First-principles data

Within r²SCAN, Mg2HgCdS4 in I-42m is found to have a K/G of 3.27, a longitudinal elastic wave velocity (vl) of 4.45 km s⁻¹, a shear-wave speed cs of 2.08 km s⁻¹, an average sound speed v_avg of 2.34 km s⁻¹, a θ_Debye of 241 K and an amorphous limit of the lattice thermal conductivity of 0.57 W m-1 K-1. ordered Mg0.5Zn0.5Ni in I4/mmm was studied in r²SCAN, where its g(EF) equals 0.27 per eV per atom. Within r²SCAN+rVV10, KLaCdCl6 in P-31c is found to have a formation energy per atom of -2.2 eV atom⁻¹. Cr2CoP3 in Pm was studied in r²SCAN, where its fractional change in magnetic moment per fractional change in volume equals 2.94 and its incompressibility K equals 122 GPa. Within r²SCAN, FrLi3S2 in C2/m is found to have a mh* (14° from c*) of 0.68 m_0, a hole effective mass along the b axis of 3.1 m_0 and a hole effective mass mh* at 14° from [100] of 4.3 m_0. Within r²SCAN+U, Cs2CuF4 in Cmce is found to have an average Bader volume of Cs of 34.0 Å^3, an average Bader volume of Cu of 9.5 Å^3 and an average Bader volume of F of 14.5 Å^3. Within r²SCAN+rVV10, Fr2AgGaCl6 in Fm-3m is found to have an occupied Cl 3p band centre relative to the VBM of -1.94 eV. BaZnSn in P-6m2 was studied in r²SCAN, where its average partial charge on barium by Bader partitioning equals 1.27 e, its average partial charge on zinc by Bader partitioning equals -0.26 e and its average partial charge on tin by Bader partitioning equals -1.02 e. Within r²SCAN, V4ZnC2P in P-6m2 is found to have a minimum vanadium–carbon bond distance d_min of 2.00 Å, a minimum vanadium–phosphorus bond distance d_min of 2.38 Å and a minimum vanadium–zinc bond distance d_min of 2.73 Å. Cs2In3Cl5 in C2/m was studied in r²SCAN+rVV10, where its E_hull equals 119 meV per atom, its cohesive energy per atom equals 3.08 eV atom⁻¹ and its ρ equals 3.91 g cm⁻³. Within r²SCAN+SOC, Rb4CdV5O15Cl in P4 is found to have a r²SCAN bandgap including SOC of 2.41 eV. Within r²SCAN, La2Ir9Al16 in Immm is found to have a La 5d projected DOS at the Fermi level (states/eV per La atom) of 0.56, a La 4f projected DOS at the Fermi level (states/eV per La atom) of 0.066, an Ir 5d projected DOS at the Fermi level (states/eV per Ir atom) of 0.26 and an Al 3p projected DOS at the Fermi level (states/eV per Al atom) of 0.21. Within r²SCAN, Nb3Mn7FeIn in P3m1 is found to have a principal EFG component Vzz at the Fe site of -2.79 ×10²¹ V/m², a ηQ(Fe) of 0.19, a principal EFG component Vzz at the In site of 2.69 ×10²¹ V/m², a ηQ(In) of 0.20, an absolute value of the nuclear quadrupole coupling constant of indium of 50.2 MHz and a highest-frequency In NQR line of 8.34 MHz. CaAg2Ga3 in P6/mmm was studied in r²SCAN, where its average partial charge on calcium by Bader partitioning equals 1.41 e, its average partial charge on silver by Bader partitioning equals -0.48 e and its average partial charge on gallium by Bader partitioning equals -0.15 e. schafarzikite-type NiSb2O4 was studied in r²SCAN+U, where its electron DOS effective mass equals 1.7 m_0, its 300 K effective density of conduction-band states NC equals 5.5e+19 cm⁻³, its E(next same-spin CB) − E(lowest CB) equals 0.30 eV, its hole mass equals 2.5 m_0, its effective hole mass for density of states calculations equals 8.6 m_0 and its effective density of states in the valence band at 300 K equals 6.3e+20 cm⁻³. Within r²SCAN, Cu2Ni3Se8 in C2/m is found to have an average partial charge on copper by Bader partitioning of 0.50 e, an average partial charge on nickel by Bader partitioning of 0.49 e and an average partial charge on selenium by Bader partitioning of -0.31 e.